Calculated properties

Bi2Rh2Y (space group Pmmn); PET-MAD-S 1.6 (machine-learned potential); lowest zone-center optical phonon frequency (negative if imaginary) 22.90 1/cm
In2SSe2 (space group C2/m); rVV10; lowest zone-center optical phonon frequency (negative if imaginary) 21.81 1/cm
TiZr2HfN2 (space group Amm2); PBEsol; lowest zone-center optical phonon frequency (negative if imaginary) 47.50 1/cm
Au4PtSc5 (space group P4/mmm); PET-OMat-S (machine-learned potential); lowest zone-center optical phonon frequency (negative if imaginary) 35.78 1/cm
half-Heusler NiZrGe (space group F-43m); PBEsol; lowest zone-center optical phonon frequency (negative if imaginary) 217.6 1/cm
Fe3As (space group Pm-3m); LDA (remark: doubtful); lowest zone-center optical phonon frequency (negative if imaginary) 130.8 1/cm
NiCo4Ru (space group Amm2); PBEsol; lowest zone-center optical phonon frequency (negative if imaginary) 130.8 1/cm
Ni5Pt4 (space group C2/m); PBEsol; lowest zone-center optical phonon frequency (negative if imaginary) 76.19 1/cm
LaCaBa (space group P4/nmm); PET-OMat-S (machine-learned potential); lowest zone-center optical phonon frequency (negative if imaginary) 30.08 1/cm
AlRu2P (space group Cmcm); PET-MAD-S 1.6 (machine-learned potential); lowest zone-center optical phonon frequency (negative if imaginary) 62.45 1/cm
TlTaF6 (space group Fm-3m); PBEsol; lowest zone-center optical phonon frequency (negative if imaginary) 13.05 1/cm
RuY6Sb2 (space group P-62m); PBEsol; lowest zone-center optical phonon frequency (negative if imaginary) 56.44 1/cm